compound; symmetry; functional; mean ε2 over 800–2500 nm (interband only, no Drude term)
tetragonal HfPt9Ga2; P4/mmm; r²SCAN; 26
tetragonal Ti4Ga2AlGe5; I-4m2; r²SCAN; 32
orthorhombic YPt10Bi; Pmmm; r²SCAN; 54
orthorhombic ScPtSi2; Pnma; r²SCAN; 24
tetragonal Sc2Pt9Bi; P4/mmm; r²SCAN; 39
monoclinic Bi3Se4; C2/m; r2SCAN+rVV10; 8.7
hexagonal La3Ni3Bi; P63/m; r²SCAN; 27
tetragonal La2RhIr3Ga4; P-4m2; r²SCAN; 35
tetragonal Ba2Ag4SnSb3; P-4m2; r2SCAN+rVV10; 24
Zr10CuSn7; P-31m; r²SCAN; 29
MnRh5Ga4; P4/mmm; r²SCAN; 25
orthorhombic Ca2Fe2Co3C4; Fmmm; r²SCAN; 22
rhombohedral Mg3Pd4Cu; R-3m; r²SCAN; 29
RuPt2; I4/mmm; r²SCAN; 88
trigonal Ga7Al2; P-31m; r²SCAN; 101
hexagonal Nb6NiGa2; P-62m; r²SCAN; 46
rhombohedral Nb7Ir6; R-3m; r²SCAN; 61
tetragonal Nb2Pd9Sb; P4/mmm; r²SCAN; 48
Ti2CoNi; P4/mmm; r²SCAN; 31
monoclinic MgPd3Sn; C2/c; r²SCAN; 23
Hf2ZrCu4Si4; Immm; r²SCAN; 22
orthorhombic Ti2Zn5Sn; Pbam; r²SCAN; 22
ZrTiNi2; R-3m; r²SCAN; 41
monoclinic Sr2Ru2P2N; C2/m; r²SCAN; 22